Computed values

DFT (PBEsol) run on tetragonal BaBr₂F₈ (barium tetrafluorobromate) [I4̄, tetragonal], neutral vacant bromine site, 44-site supercell, all Δμ = 0 relative to the elemental phases finished: ΔEf = 5.24 eV
PET-OMAD-S (machine-learned potential) run on trigonal Ga₃In₄BSb₈ [P3m1, trigonal] finished: heat of formation = 0.05 eV/atom
HSE06 hybrid DFT run on trigonal BiHgRbBr₆ (112̄0) [P312, trigonal], 3.7 Å slab finished: calculated minimum direct energy gap = 3.776 eV
DFT (PBEsol) run on Ag₂Pd₇, (101̄1)-oriented film, approx. thickness: 11 Å, orientation: {311} (parent cubic basis), substitution: Li for outermost Ag finished: average nearest-neighbor distance ⟨dNN⟩ = 2.678 Å, z_max − z_min of the atomic positions = 9.411 Å, first-neighbor distance from a substitutional site to the film's host atoms = 2.727 Å
HSE06 hybrid DFT run on CrWN2 [Cm], Mn substituting for Cr, 1 in 8 finished: net spin magnetic moment per cell = 1.626 μB, largest on-site spin moment = 4.239 μB
BEEF-vdW run on hexagonal Ni₆PdFe [P6̄m2, hexagonal], neutral iron-on-nickel antisite defect (site 1 of 2), 24-site supercell, all Δμ = 0 relative to the elemental phases (remark: doubtful: it includes the strain energy of another functional's geometry) finished: ΔEf = -0.14 eV
DFT-LDA run on monoclinic Li₈Ca₂AsP₃ [Pm, monoclinic] (remark: doubtful: it includes the strain energy of another functional's geometry) finished: heat of formation = -0.92 eV/atom
r2SCAN meta-GGA run on tetragonal Nb₅S₂ (110) [I4/mmm, tetragonal], 7.1 Å slab finished: density of states within about 0.2 eV of the Fermi energy = 0.973 states/eV per atom
SG4 run on orthorhombic B₁₀N₈AsP [C222, orthorhombic] finished: mean atomic volume = 6.9 Å³/atom
HSE06 hybrid DFT run on tetragonal Ti₈CO₄ [P4̄m2, tetragonal], nitrogen at the oxygen position (site 2 of 3), substituted fraction x = 1/8 finished: density of states within about 0.4 eV of the Fermi energy = 0.462 states/eV per atom
HSEsol run on cubic PdRuP (110) [F4̄3m, cubic], 9.8 Å slab finished: electron work function = 4.91 eV
SCAN+rVV10 run on Mg3Rh2PdIn3 [P-62m], neutral Pd-on-In antisite, 27-atom cell finished: density of states within about 0.4 eV of the Fermi energy = 0.446 states/eV per atom
HSE06 hybrid DFT run on monoclinic Ga₂In₂BAs₅ [Cm, monoclinic] finished: mean atomic volume = 22.8 Å³/atom
HSE06 hybrid DFT run on Fr2Tl3I5 [C2/m], (010) surface, 5.1 Å film finished: ionization potential (IP) = 5.59 eV
HSE06 hybrid DFT run on hexagonal Ni₃ZnMg₄O₈ [P6̄m2, hexagonal] finished: mean atomic volume = 11.0 Å³/atom
rVV10 run on triclinic PdTe₄ [P1̄, triclinic], neutral interstitial hydrogen atom, 30 atoms per supercell finished: density of states within about 0.4 eV of the Fermi energy = 0.524 states/eV per atom
DFT-LDA run on monoclinic SnCuAgTe₃ [P2₁/m, monoclinic], neutral tellurium-on-silver antisite defect, 24 atoms per supercell (remark: doubtful: the cells may differ in a second way, such as a distortion that only some of them made, so their differences needn't come from the stated change) finished: density of states within about 0.4 eV of the Fermi energy = 0.436 states/eV per atom
r2SCAN meta-GGA run on monoclinic GaIn₃PAs₃ (010) [Cm, monoclinic], 8.4 Å slab finished: ionization potential (IP) = 5.26 eV
HISS+SOC run on monoclinic HgGeSe (010) [P2₁/m, monoclinic], 4.0 Å slab finished: ionization potential (IP) = 5.26 eV
DFT-LDA run on cubic Al₂Ta₃C [P4₁32, cubic], titanium at the tantalum position, substituted fraction x = 1/12 (remark: doubtful: it includes the strain energy of another functional's geometry) finished: substitution energy = -0.42 eV
MACE-MPA-0+D3(BJ) (machine-learned potential) run on monoclinic FeSb₄ [C2, monoclinic], cobalt at the iron position, substituted fraction x = 1/6 finished: substitution energy = -0.35 eV
rev-vdW-DF2 run on Sb6S4Te5 [C2/m], sheet, 1 layer finished: EA = 4.85 eV
r2SCAN+SOC run on tetragonal PdMg₂ (100) [I4/mcm, tetragonal], 12.6 Å slab (remark: doubtful) finished: density of states within about 0.2 eV of the Fermi energy = 0.443 states/eV per atom
r2SCAN meta-GGA run on HfTa4VC4 [P2/m], neutral C vacancy (next to 2 Hf, 3 Ta and 1 V), 30-atom cell, from the pure elements finished: ΔEf = 2.37 eV
DFT-LDA run on tetragonal AlAg₄Sc₅ (110) [P4/mmm, tetragonal], 9.6 Å slab finished: density of states within about 0.2 eV of the Fermi energy = 1.062 states/eV per atom
OFR2 run on KH3Cu2Se2O10 [C2/m] finished: largest on-site spin moment = 0.655 μB
MACE-MPA-0 (machine-learned potential) run on NbW2MoS8 [Imm2], neutral Mo-on-W antisite, 24-atom cell, from the pure elements (remark: doubtful: it includes the strain energy of another functional's geometry) finished: ΔEf = -0.17 eV
DFT (PBEsol) run on trigonal Re₈USc₃ [P3m1, trigonal] (remark: doubtful: the cell and its end members may not have kept one structure) finished: excess enthalpy over a mechanical mixture of P63/mmc URe₂ and P63/mmc ScRe₂ = 42.73 meV/atom
DFT (PBEsol) run on hexagonal In₂MnTi₆ [P6̄2m, hexagonal], mercury at the indium position, substituted fraction x = 1/6 finished: density of states within about 0.4 eV of the Fermi energy = 1.170 states/eV per atom
r2SCAN meta-GGA run on hexagonal Zr₂BTe [P6₃/mmc, hexagonal] finished: mean atomic volume = 19.4 Å³/atom
DFT (PBEsol) run on tetragonal PdTeI [P4₂/mmc, tetragonal], selenium at the tellurium position, substituted fraction x = 1/8 finished: substitution energy = 0.13 eV
OFR2 run on tetragonal IrLaCa₂Sr [P4/mmm, tetragonal] (remark: doubtful: it includes the strain energy of another functional's geometry) finished: heat of formation = -0.29 eV/atom